Calculated properties

* tetragonal Ga4GeSb2Se [I-42m], 300 K: r²SCAN+rVV10 median phonon MFP for thermal transport 100 nm, median phonon group velocity (heat-carrying modes) 2.1 km/s, κ-weighted median phonon relaxation time 42 ps
* rhombohedral TlInS2 [R-3m], electrons in the conduction band: HSE06+SOC Seebeck coefficient α for a doping density of 1e+18/cm³ at 300 K -500 μV/K, Seebeck coefficient α for a doping density of 1e+19/cm³ at 300 K -304 μV/K, Seebeck coefficient α for a doping density of 1e+20/cm³ at 300 K -129 μV/K, Seebeck coefficient α for a doping density of 1e+21/cm³ at 300 K -31 μV/K